## gas-phase dissociative ionization e⁻ + GeMe(NMe2) → Ge(NMe2)⁺ + CH3 + 2 e⁻
ωB97M-V//ωB97X-D3(BJ) results
remark: not checked against measurements
thermodynamic energy threshold E_thr at 0 K: 9.12 eV

## the gas-phase dissociative electron attachment e⁻ + SbH2(OiPr) → SbH2 + OiPr⁻
PBE0-D3(BJ)//ωB97X-D3(BJ) results
remark: not checked against measurements
thermodynamic energy threshold E_thr at 0 K: 0.99 eV

## dissociative (e,2e) reaction of gas-phase CrS3 leading to atomic S and rearranged CrS2⁺
PBE0-D3(BJ)//ωB97X-D3(BJ) results
remark: not checked against measurements
thermodynamic energy threshold E_thr at 0 K: 9.56 eV

## gas-phase DEA reaction IrF2Cl2 + e⁻ → IrFCl2 + F⁻
r2SCAN-D4//ωB97X-D3(BJ) results
remark: not checked against measurements
thermodynamic energy threshold E_thr at 0 K: 0.52 eV

## the gas-phase dissociative ionization e⁻ + SiMe3I → SiMe3 + I⁺ + 2 e⁻
PBE0-D3(BJ)//ωB97X-D3(BJ) results
remark: not checked against measurements
thermodynamic energy threshold E_thr at 0 K: 13.85 eV

## gas-phase dissociative ionization e⁻ + ZnCl(OEt) → ZnCl + OEt⁺ (rearranged) + 2 e⁻
B2GP-PLYP-D3(BJ)//ωB97X-D3(BJ) results
remark: not checked against measurements
thermodynamic energy threshold E_thr at 0 K: 9.81 eV

## the gas-phase dissociative electron attachment e⁻ + B2Br4 → BBr2BBr + Br⁻, parent molecule: diboron tetrabromide
CCSD(T)//ωB97X-D3(BJ) results
remark: not checked against measurements
thermodynamic energy threshold E_thr at 0 K: 0.65 eV

## gas-phase ion-pair formation e⁻ + BMe(OEt) → BMe⁺ + OEt⁻ + e⁻
B2GP-PLYP-D3(BJ)//ωB97X-D3(BJ) results
remark: not checked against measurements
thermodynamic energy threshold E_thr at 0 K: 11.76 eV

## gas-phase ion-pair formation e⁻ + AlCl2(OMe) → AlCl(OMe)⁺ + Cl⁻ + e⁻
ωB97M-V//ωB97X-D3(BJ) results
remark: not checked against measurements
thermodynamic energy threshold E_thr at 0 K: 8.73 eV

## gas-phase dissociative electron attachment e⁻ + TMDSO → (CH3)2SiHOSiH(CH2)CH3 + H⁻, parent molecule: 1,1,3,3-tetramethyldisiloxane
PBE0-D3(BJ)//ωB97X-D3(BJ) results
remark: not checked against measurements
thermodynamic energy threshold E_thr at 0 K: 3.60 eV

## gas-phase dissociative ionization e⁻ + iPr-amd → (CH3)2CHNC(CH3)NC(CH3)2 + H⁺ + 2 e⁻, parent molecule: the neutral radical of the N,N'-diisopropylacetamidinato ligand
PBE0-D3(BJ)//ωB97X-D3(BJ) results
remark: not checked against measurements
thermodynamic energy threshold E_thr at 0 K: 15.02 eV

## gas-phase dissociative attachment (e + InCl2(NH3) → NH3 + InCl2⁻)
CCSD(T)//ωB97X-D3(BJ) results
remark: not checked against measurements
thermodynamic energy threshold E_thr at 0 K: -2.47 eV

## the gas-phase dissociative electron attachment e⁻ + YF3 → YF2⁻ + F
B2GP-PLYP-D3(BJ)//ωB97X-D3(BJ) results
remark: not checked against measurements
thermodynamic energy threshold E_thr at 0 K: 5.46 eV

## gas-phase dissociative ionization e⁻ + NEtMe → CH3CH2NCH2⁺ + H + 2 e⁻, parent molecule: ethylmethylaminyl radical
CCSD(T)//ωB97X-D3(BJ) results
remark: not checked against measurements
thermodynamic energy threshold E_thr at 0 K: 10.36 eV

## gas-phase dissociative electron attachment e⁻ + Si(SiMe3)F2 → SiF2⁻ + SiMe3
r2SCAN-D4//ωB97X-D3(BJ) results
remark: not checked against measurements
thermodynamic energy threshold E_thr at 0 K: 1.06 eV

## the gas-phase ion-pair formation e⁻ + Si(iBu)Cl2 → SiCl2⁻ + iBu⁺ (rearranged) + e⁻
r2SCAN-D4//ωB97X-D3(BJ) results
remark: not checked against measurements
thermodynamic energy threshold E_thr at 0 K: 7.15 eV

## gas-phase dissociative ionization e⁻ + ZnMeI → ZnMe + I⁺ + 2 e⁻
B2GP-PLYP-D3(BJ)//ωB97X-D3(BJ) results
remark: not checked against measurements
thermodynamic energy threshold E_thr at 0 K: 13.72 eV

## the gas-phase ion-pair formation e⁻ + CHClI → CHI⁺ + Cl⁻ + e⁻
B2GP-PLYP-D3(BJ)//ωB97X-D3(BJ) results
remark: not checked against measurements
thermodynamic energy threshold E_thr at 0 K: 8.68 eV

## the gas-phase dissociative electron attachment e⁻ + AlH(NH2)2 → AlH(NH2) + NH2⁻
r2SCAN-D4//ωB97X-D3(BJ) results
remark: not checked against measurements
thermodynamic energy threshold E_thr at 0 K: 3.80 eV

## electron-induced loss of a singly charged oxygen cation from gas-phase BOF leaving neutral BF and 2 free electrons
r2SCAN-D4//ωB97X-D3(BJ) results
remark: not checked against measurements
thermodynamic energy threshold E_thr at 0 K: 21.30 eV

## the gas-phase dissociative electron attachment e⁻ + ZrF4 → ZrF3 + F⁻
r2SCAN-D4//ωB97X-D3(BJ) results
remark: not checked against measurements
thermodynamic energy threshold E_thr at 0 K: 3.42 eV

## the gas-phase dissociative electron attachment e⁻ + BMe2(OtBu) → BMe(OtBu)⁻ + CH3
PBE0-D3(BJ)//ωB97X-D3(BJ) results
remark: not checked against measurements
thermodynamic energy threshold E_thr at 0 K: 4.15 eV

## the gas-phase dissociative ionization e⁻ + GeH(CF3) → Ge(CF3)⁺ (rearranged) + H + 2 e⁻
B2GP-PLYP-D3(BJ)//ωB97X-D3(BJ) results
remark: not checked against measurements
thermodynamic energy threshold E_thr at 0 K: 10.08 eV

## gas-phase dissociative ionization e⁻ + V(O)Me → VO + CH3⁺ + 2 e⁻
B2GP-PLYP-D3(BJ)//ωB97X-D3(BJ) results
remark: not checked against measurements
thermodynamic energy threshold E_thr at 0 K: 12.02 eV

## gas-phase dissociative electron attachment e⁻ + BH(OMe) → BH + OCH3⁻
PBE0-D3(BJ)//ωB97X-D3(BJ) results
remark: not checked against measurements
thermodynamic energy threshold E_thr at 0 K: 3.89 eV

## gas-phase ion-pair formation e⁻ + Ga(EtCp) → Ga⁺ + EtCp⁻ + e⁻
r2SCAN-D4//ωB97X-D3(BJ) results
remark: not checked against measurements
thermodynamic energy threshold E_thr at 0 K: 8.06 eV

## gas-phase dissociative electron attachment e⁻ + TaO(OMe)3 → TaO(OMe)2⁻ + OCH3
PBE0-D3(BJ)//ωB97X-D3(BJ) results
remark: not checked against measurements
thermodynamic energy threshold E_thr at 0 K: 3.89 eV

## the gas-phase dissociative ionization e⁻ + CoI(CO)3 → CoI(CO)2⁺ + CO + 2 e⁻
PBE0-D3(BJ)//ωB97X-D3(BJ) results
remark: not checked against measurements; a ground state's spin is unsure
thermodynamic energy threshold E_thr at 0 K: 9.47 eV

## gas-phase dissociative attachment (e + ReO2(NH2) → NH2 + ReO2⁻)
B2GP-PLYP-D3(BJ)//ωB97X-D3(BJ) results
remark: not checked against measurements
thermodynamic energy threshold E_thr at 0 K: 2.38 eV

## gas-phase dissociative ionization e⁻ + AlMe2(nPr) → AlMe2⁺ + nPr + 2 e⁻
r2SCAN-D4//ωB97X-D3(BJ) results
remark: not checked against measurements
thermodynamic energy threshold E_thr at 0 K: 9.28 eV

## gas-phase dissociative electron attachment e⁻ + GeH2(OMe) → GeH(OMe)⁻ + H
ωB97M-V//ωB97X-D3(BJ) results
remark: not checked against measurements
thermodynamic energy threshold E_thr at 0 K: 1.12 eV

## gas-phase dissociative ionization e⁻ + AlMe2(CF3) → AlMe2 + CF3⁺ + 2 e⁻
CCSD(T)//ωB97X-D3(BJ) results
remark: not checked against measurements
thermodynamic energy threshold E_thr at 0 K: 12.63 eV